Computed values

1. adsorbate-free Al (111) facet, surface Al atom (bonded to 9 Al, and to C of the adsorbate; level with the adsorbate-free surface's top heavy atom) beside the adsorbed product of the step CCTBA → CO* + C11H10Co2O5* (CCTBA dissociates at its Co-C bond), areal coverage of 0.91 per square nanometer: PBEsol ΔSCF on r2SCAN+rVV10 geometries (remark: its lab check passed, but had no case like this; the product may have lower forms) E_B(Al 2p3/2) (E_F = 0, calibrated to one experimental line) 72.89 eV, ΔBE(Al 2p3/2) vs. the substrate peak 0.25 eV